{"formula": "Pb4SSe2Te", "sg": "C2/m, no. 12", "case": "(001) surface, 14.2 Å film", "xc": "HSE06@PBE", "electron affinity [eV]": 4.0}
{"formula": "La2Au3GaAl4 intermetallic", "sg": "P-4m2, no. 115", "xc": "DFT-PBEsol", "cell length a [Å]": 4.391, "cell parameter along the c axis [Å]": 10.48}
{"formula": "barium magnesium tin antimonide Ba2Mg4Sn3Sb", "sg": "P-4m2, no. 115", "case": "bismuth dopant on an antimony site (Bi(Sb)), 1 in 4", "xc": "BEEF-vdW", "remark": "doubtful: it includes the strain energy of another functional's geometry", "substitution energy [eV]": 0.2}
{"formula": "IrPt intermetallic", "sg": "P4/nmm, no. 129", "xc": "DFT-PBEsol", "DOS near EF (about ±0.4 eV) [states/eV per atom]": 1.141}
{"formula": "hafnium zirconium sulfide Hf5ZrS3", "sg": "R3, no. 146", "xc": "DFT-PBEsol", "longitudinal sound velocity vl (polycrystalline) [km/s]": 4.587, "speed of sound (shear waves, polycrystal) [km/s]": 2.373, "Debye temperature ΘD from the average sound velocity [K]": 296.7}
{"formula": "Ba3Hf2InO9", "sg": "P-3m1", "case": "Ca substituting for Ba (site 1 of 2), 1 in 6", "xc": "DFT-PBEsol", "DOS near EF (about ±0.4 eV) [states/eV per atom]": 0.772}
{"formula": "TaCo6Al5", "sg": "Cmmm", "xc": "DFT (r2SCAN)", "remark": "doubtful", "ΔHf [eV/atom]": -0.5}
{"formula": "lead gold iodide Pb2AuI7", "sg": "P-1, no. 2", "case": "(100) surface, 17.3 Å film", "xc": "DFT-PBEsol", "electron affinity [eV]": 4.9}